Simulation summary

Task: estimate the r2SCAN+DMFT at 600 K with a fixed double counting, paramagnetic, with an assumed rate for phonons result for Mn2FeH5 in P4/nmm (double counting: fixed, bands: r2scan, kelvin: 600).
Answer: dc resistivity ρ at T = 600 K (DMFT) 515 μΩ-cm and DMFT thermopower in the paramagnetic state at 600 K 26 μV K⁻¹

Task: estimate the r2SCAN, intrinsic part, bands filled at 300 K result for MgNaO9Re2Sr2 in P4/mmm.
Answer: σSH (r2SCAN, spin ∥ spin current) 36 ħ/e S/cm and r2SCAN SHC -42 ħ/e S/cm

Task: estimate the DFT (r2SCAN) result for the (-111) facet of Cs2MgMo4O16Ti in P-1.
Answer: γ_surf 0.40 J m⁻²

Q: What does DFT (r2SCAN) give for LaO6SbSi in P-31c?
A: The heat of formation is -2.69 eV per atom.

Q: What does DFT (r2SCAN) give for the (121) surface of MgGa2GeSb4 in I-4?
A: The γ_surf is 0.52 J m⁻².

Task: estimate the AMSET without the carriers' screening of phonons (r2SCAN's bands fitted to HSE06's, with spin-orbit coupling) result for GeSiTe3 in C2 (temperature: 600, bands: hse06, carriers: electrons, doping: 19).
Answer: n-type Seebeck coefficient S (10¹⁹ cm⁻³, 600 K, AMSET) -419 μV K⁻¹

Task: estimate the r2SCAN+rVV10 result for the (10-11) facet of (SF3)(BF4) (trifluorosulfonium tetrafluoroborate) in P-3.
Answer: γ_surf 0.04 J m⁻²

Task: estimate the r2SCAN+rVV10 result for Cu2Se3Ti in C222 (temperature: 300).
Answer: c-axis κ_lat at 300 K from first-principles Boltzmann transport (r²SCAN) 0.77 W m⁻¹ K⁻¹

Task: estimate the r2SCAN+rVV10 result for Pb4Se5Sr in R-3m.
Answer: net magnetization 0.00 μB per atom

Q: What does DFT (r2SCAN) give for the (100) surface of MgZnB24C4 in Imm2?
A: The γ_surf is 2.51 J m⁻².

Q: What does r2SCAN+rVV10 give for the (20-1) facet of AlInNa2Sn4 in P2_1?
A: The γ_surf is 0.66 J m⁻².

Task: estimate the r2SCAN+U result for Cu2O (dicopper oxide) in Cmce.
Answer: heat of formation -0.50 eV per atom
When Cu2O (Pn-3m) is measured, the formation enthalpy is -170.7 kJ/mol (298 K).

Task: estimate the DFT (r2SCAN) result for Mg7O8Zn in P4/mmm.
Answer: net magnetization 0.00 μB per atom

Q: What does G0W0 with spin-orbit coupling give for BaCd2Sb2 in Pnma?
A: The computed bandgap energy is 0.56 eV.

Task: estimate the DFT (r2SCAN) result for In2Ti5O12 in C2/m.
Answer: net magnetization 0.00 μB per atom

Q: What does r2SCAN+rVV10 give for GeInSe in R-3m?
A: The c-axis κ_lat at 300 K from first-principles Boltzmann transport (r²SCAN) is 1.93 W m⁻¹ K⁻¹, the phonon mean free path at which the normalized cumulative κL reaches 0.5 (BTE with r2SCAN, T = 300 K) is 94.8 nm, the 4-phonon to total scattering rate ratio for heat-carrying modes (phonon BTE, r2SCAN, 300 K) is 12.9 % and the lattice thermal conductivity along the most conductive direction at 300 K (dispersion-corrected r2SCAN) is 16.3 W m⁻¹ K⁻¹.

Q: What does DFT (r2SCAN) give for IrMg2O6Ru in R3?
A: The mass density is 7.02 g/cm3, the energy above the lowest-energy combination of other phases is 86 meV atom⁻¹ and the energy of cohesion is 5.14 eV per atom.

Task: estimate the DFT (r2SCAN) result for AlCa2GaO5 in Ima2.
Answer: highest piezoelectric coupling k² for thickness-longitudinal vibration 0.8 %, d33,max 2.9 pC/N, maximum longitudinal piezoelectric stress coefficient 0.48 C/m2, largest transverse piezoelectric stress coefficient e31,f of a film clamped in plane 0.82 C/m2, highest longitudinal piezoelectric g constant 24.5 mV m/N and maximum piezoelectric energy-harvesting FOM (e31,f)²/(ε_0ε_r) 4.1 GPa

Task: estimate the DFT (r2SCAN) result for GdP3Zn3 in P6_3/mmc.
Answer: heat of formation -0.73 eV per atom

Q: What does optB86b-vdW give for Sn2GeAs2 in R-3m?
A: The net magnetization is 0.00 μB per atom.

Task: estimate the DFT (r2SCAN) result for TiIrBe2 in Fm-3m.
Answer: heat of formation -0.60 eV per atom

Q: What does DFT (r2SCAN) give for BeS2Zn in Pmc2_1?
A: The shear modulus of elasticity is 48 GPa and the elastic modulus (E) is 122 GPa.

Task: estimate the r2SCANh result for Lu3NaO12Rb4Ta2 in P222_1.
Answer: net magnetization 0.00 μB per atom

Task: estimate the r2SCAN, harmonic result for Co2Mn7N9 in C2/m.
Answer: frequency of the lowest-lying optic mode at the Brillouin-zone centre (r²SCAN, imaginary taken as negative) 119 cm⁻¹, highest Γ-point phonon frequency without LO-TO splitting (r2SCAN) 491 cm⁻¹, min. cell-doubling phonon freq. (r2SCAN, imaginary as negative) 64 cm⁻¹, largest imaginary phonon frequency (r2SCAN, given as negative, 0 if none) 0 cm⁻¹, maximum phonon frequency (r2SCAN) 543 cm⁻¹ and avg. phonon freq. (DFT, r2SCAN) 323 cm⁻¹

Task: estimate the DD-RSH-CAM with spin-orbit coupling result for BaGa2O10Sc2Sr3 in Ama2.
Answer: computed bandgap difference (lowest direct − fundamental, DD-RSH-CAM) 0.00 eV

Task: estimate the DFT (r2SCAN) result for AsS5Tm5 in C2/m.
Answer: shear modulus of elasticity 55 GPa and elastic modulus (E) 135 GPa

Task: estimate the DFT (r2SCAN) result for Au4Hf in I4/m.
Answer: ρ(300 K) 17.0 μΩ-cm

Q: What does DFT (r2SCAN) give for La2OSi in P4/nmm?
A: The shear modulus of elasticity is 21 GPa and the elastic modulus (E) is 56 GPa.

Task: estimate the DFT (r2SCAN) result for the (100) facet of Al3Ga2P3Se3 in Pmc2_1.
Answer: γ_surf 0.55 J m⁻²

Task: estimate the r2SCAN+rVV10 result for Be3Se4Zn in P-43m (temperature: 300).
Answer: largest principal value of the r2SCAN BTE lattice thermal conductivity tensor at 300 K 29.43 W m⁻¹ K⁻¹, average lattice thermal conductivity κL at 300 K without isotope scattering (Boltzmann transport equation, r2SCAN) 33.66 W m⁻¹ K⁻¹, 4-phonon to total scattering rate ratio for heat-carrying modes (phonon BTE, r2SCAN, 300 K) 6.4 %, phonon mean free path at which the normalized cumulative κL reaches 0.5 (BTE with r2SCAN, T = 300 K) 158.3 nm, a-axis lattice thermal conductivity at 300 K (r2SCAN, phonon BTE) 29.43 W m⁻¹ K⁻¹ and lattice contribution to the thermal conductivity along b at 300 K (Boltzmann transport, r2SCAN meta-GGA) 29.43 W m⁻¹ K⁻¹

Task: estimate the DFT (r2SCAN) result for IrLaNdO6Rh in P2_1 (remark: 4f moments left out).
Answer: net magnetization 0.00 μB per atom

Q: What does DFT (PBEsol) give for Cu2H3Pd2 in Cmmm?
A: The bulk modulus B is 178 GPa.